First-principles data

Q: What does r2SCAN+rVV10 give for chlorine-doped γ-InSe, R3m, with Cl substituting for 2% of the Se atoms (3.4×10²⁰ /cm³) (bulk layered crystal, periodic array of neutral dopants, site beside 3 In (in its layer's upper half, along z), at the undoped r2SCAN+rVV10 lattice, site symmetry 3m) (remark: not checked against measurements)?
A: The interatomic distance from Cl averaged over its first nearest neighbors (1NN) is 2.716 Å, the displacement of the Cl atom from its ideal lattice site is 0.23 Å and the mean undoped-host bond length at the substitution site is 2.645 Å.

Q: What does RPBE//r2SCAN+rVV10 give for F-covered Rh(100) at a coverage of 3.5 F atoms/nm², starting from the clean surface (surface unit cell of 1.15 nm²) (remark: r2SCAN+rVV10 missed its lab check on level shifts)?
A: The vacuum level relative to the Fermi level is 5.56 eV and the modification-induced work function change, ΔΦ is 0.64 eV.

Task: estimate the HSE06 on r2SCAN geometries result for an In atom (bonded to 5 O; 2.92 Å from the defect) at interstitial H (charge -1; as H on metal; nearest metals In at 1.8 Å, In at 2.6 Å, In at 2.9 Å, In at 3.0 Å and In at 3.1 Å) in amorphous In-Ga-Zn oxide (In:Ga:Zn = 10:1:1) (remark: such values missed their lab check, which had only other elements; a learned potential made the glass; the structure isn't a minimum in HSE06; usually not the lowest form at this charge; the sign means little, as η is near 1).
Answer: ¹¹⁵In quadrupolar coupling constant C_Q 247 MHz

Q: What does DFT-LDA give for zinc- and zirconium-codoped wurtzite GaN, with 16.7% and 16.7% of cation sites occupied, respectively (ε = +2% (biaxial), (0001) film, Ga<sub>32</sub>Zn<sub>8</sub>Zr<sub>8</sub>N<sub>48</sub> SQS supercell, collective wurtzite-to-wurtzite inversion via the layered-hexagonal geometry) (remark: the same calculation in r2SCAN+rVV10 missed its lab check; real films switch at far lower fields)?
A: The forward intrinsic coercive field (maximum-slope estimate from the switching path) is 24.1 MV/cm and the intrinsic coercive field from the maximum slope of the switching path, backward is 23.9 MV/cm.

Q: What does PBEsol on r2SCAN geometries give for a recoiling N atom in Si2N2O (sinoite structure, axes c < b < a, bonded to 3 Si, 200-atom cell at 0 K, kicked about 3° off [100], 59° from pointing at a bonded neighbour, on a line that passes 1.1 Å from the O atom 2.5 Å ahead, one trajectory after a recoil of 18.8 eV) (remark: not checked against measurements)?
A: The highest potential energy of any trajectory frame, referenced to the ideal crystal is 14.36 eV.

Task: estimate the PBEsol on rescaled r2SCAN geometries result for interstitial S in TiAl3 [I4/mmm] (under 1 bar of S2, if no compound forms) (remark: not checked against measurements).
Answer: base-10 logarithm of the solid solubility of sulfur at 100 °C in atoms per matrix atom -17.2, base-10 logarithm of the solid solubility of sulfur at 400 °C in atoms per matrix atom -11.9 and base-10 logarithm of the solid solubility of sulfur at 800 °C in atoms per matrix atom -9.4

Task: estimate the r2SCAN meta-GGA result for lanthanum diffusing by the vacancy mechanism in TiB<sub>2</sub> [P6/mmm] (replacing titanium, with a titanium-site vacancy as its partner) (remark: not checked against measurements; may not be converged with the cell's size).
Answer: solute–vacancy binding energy (positive = attractive) 0.37 eV

Q: What does RPBE//rev-vdW-DF2 give for the reaction Ni(tmeda)* → Ni* + tmeda* on Ni/Si-terminated NiSi(010) (axes b < a < c) (tmeda: tetramethylethylenediamine) (remark: this method puts whole depositions too far uphill)?
A: The energy change of the surface reaction, each species adsorbed on its own is 0.40 eV.

Q: What does r2SCAN meta-GGA give for an O vacancy with added N near the interface of Al2O3 on GaN(0001) (1.1 Å into the amorphous Al2O3 from interface 2, the N face, (000-1), of GaN against Al2O3) (remark: one site in one model; a nearby site is lower; a lower state of another sort isn't counted; a lower structure may be missing; not checked against measurements)?
A: The N BE w.r.t. isolated atom (Fermi level at GaN VB maximum, positive = bound) is 4.69 eV.

Task: estimate the HSE06 hybrid DFT result for Fe on Ga's site next to S on N's site in wurtzite GaN [P63mc] (charge +1, spin 5/2, about C3v symmetry, nucleus: Ga with 4 N at 1.93 to 1.96 Å, 2.92 Å from the atom with the most spin, mean of 3 alike) (remark: the sign means little, as η is near 1).
Answer: C<sub>Q</sub>(⁶⁹Ga) -10.1 MHz and η<sub>Q</sub> 0.90

Q: What does HSE06 hybrid DFT give for the nitrogen–scandium complex (NO–ScHf) in m-HfO<sub>2</sub> (charge -1, spin 1/2, on the O site with 4 Hf at a mean 2.20 Å, about C1 symmetry, nucleus: N with 3 Hf at 2.13 to 2.19 Å and 1 Sc at 2.53 Å, part of the defect and with the most spin) (remark: this charge is never the stable one)?
A: The ¹⁴N Fermi contact hyperfine constant is 16.1 MHz, the ¹⁴N anisotropic hyperfine constant b (A∥ = a + 2b) is 35.7 MHz, the ¹⁴N quadrupole coupling constant e²qQ/h is 6.24 MHz, the η<sub>Q</sub> is 0.04, the ∫(ρ↑ − ρ↓) dV over the atom's Voronoi cell is 0.803 electrons and the s-orbital spin population in the atom's PAW sphere is 0.016 electrons.

Q: What does PBE0-D3(BJ) on r2SCAN+rVV10 geometries give for the reaction Si-CH3 + HBr → Si-Br + CH4 of one molecule with one Si-CH3 bond in amorphous hydrogenated silicon carbide (a-SiC:H) containing 42 at.% hydrogen (Si<sub>40</sub>C<sub>44</sub>H<sub>60</sub> model) (site: one bond selected for low TS energy, length: 1.88 Å, attacked Si neighbours: 4 C, leaving C neighbours: 3 H + 1 Si, angles to the bond at C: 106°, 108°, 120°) (remark: barely checked against measurements; the glass is a bond-switching model; probably about 0.2 eV too low, to judge by coupled cluster on molecules)?
A: The saddle-point energy (isolated molecule + pristine glass taken as zero) is 1.16 eV and the transition-state energy above the molecule's lowest state beside the bond is 0.77 eV.